1. Zn3Sn2O7 (Cmc21), neutral H interstitial, 48-atom cell: r²SCAN calculated largest eigenvalue gap in the neighborhood of the Fermi level 1.791 eV, calculated electronic gap between occupied and empty levels 0.000 eV
2. CdTe (P42/mnm), (101) surface, 11.9 Å film: GGA-PBEsol surface energy 0.26 J/m2
3. RuIr (P-3m1, No. 164), (10-10) surface, film 4.7 angstroms in thickness: WC E_vac − E_F 5.29 eV
4. Sc3RhGa2 (P4/mmm, No. 123), neutral scandium-on-rhodium antisite, pure-element reservoirs, 24-atom supercell: r²SCAN formation energy 3.04 eV
5. SrAuIn2Ge (I4mm), Na substituting for Sr, 1 in 5: GGA-PBEsol a-axis lattice constant 4.499 angstrom, length of lattice vector c 11.84 angstrom, mean distance between the dopant and its 16 nearest neighbours 3.561 angstrom, relative change in volume per atom -0.477 %
6. SiTe (Cmc21, No. 36), free-standing 2D crystal, 1 monolayer: LDA cleaving energy 0.28 J/m2
7. Cu2Co8Ni (C2/m, No. 12): r²SCAN volumetric mass density 9.099 g/cm³, avg. NN distance r_NN 2.431 angstrom, a-axis lattice constant 12.70 angstrom, b 3.551 angstrom, length of lattice vector c 5.486 angstrom, interaxial angle β in the conventional cell 104.2 °
8. Nb2Ru (I4/mmm, No. 139), (001) surface, film 14.4 angstroms in thickness: HSE calculated energy gap 0.00 eV
9. NaMg2AlS4 (I-42m), (100) surface, 9.0 Å film: r²SCAN calculated energy gap 2.62 eV
10. ZrScPd16 (C2/m, No. 12): HSE12s (remark: doubtful: it includes the strain energy of another functional's geometry) ΔH_mix relative to ScPd8 (I4/mmm) and ZrPd8 (I4/mmm) -0.294 meV per atom
11. RhPt2Cu5 (I4/mmm, No. 139): HSE (remark: doubtful: it includes the strain energy of another functional's geometry) formation energy per atom -0.08 eV per atom
12. AuAg2In (P4/mmm): GAM density of states within about 0.4 eV of the Fermi energy 0.308 states/eV per atom
13. Zr6RhAl2 (P-62m, No. 189), neutral hydrogen in an interstitial position, simulation box of 27 atoms: HISS density of states within about 0.4 eV of the Fermi energy 0.698 states/eV per atom
14. Mg2Zn4S3Se3 (Cm), neutral Se vacancy (next to 1 Mg and 3 Zn), 48-atom cell: HSE average displacement of first-nearest-neighbor atoms away from the defect site -0.280 angstrom, maximum atomic displacement in the host lattice 0.640 angstrom
15. Au9Ga2Bi (P6/mmm, No. 191), silicon replacing gallium, 1 out of 6: r²SCAN+D3(BJ)-ATM density of states within about 0.4 eV of the Fermi energy 0.289 states/eV per atom
16. Fe2AlGe (P4/mmm, No. 123), neutral iron-on-aluminum antisite, pure-element reservoirs, 32-atom supercell: GGA-PBEsol formation energy 0.63 eV